Simulation summary

Within PW91, AlLaLu2O6 [Amm2, no. 38] (remark: doubtful) is found to have a hole effective mass m_h* harmonically averaged over directions of 2.574 m_0.